Calculated properties

## BiSb3Se2Te4 (Pm)
r2SCAN0 results
remark: doubtful: it includes the strain energy of another functional's geometry
mixing enthalpy with respect to R$\bar{3}$m Sb$_{2}$SeTe$_{2}$ and R$\bar{3}$m Bi$_{2}$SeTe$_{2}$: 1.156 meV atom⁻¹